DFT results

a-Al2O3 with F coverage of 7.2 nm⁻², surface Al atom (bonded to F and 3 O, and to C of the adsorbate; 1.5 Å below the adsorbate-free surface's top heavy atom) beside intact adsorbed GaMe3, coverage 0.90 per nm² by r²SCAN+rVV10 (remark: one small patch, and a learned potential made the glass; the surface is metastable, as it has a lower form; at best metastable, as a reacted form is lower; a bond of the surface opens) -> bond distance R(Al–F) 1.80 Å, shortest Al–O bond 1.88 Å, longest Al–O bond length 1.94 Å, Al(surface)-C(adsorbate) bond distance 2.09 Å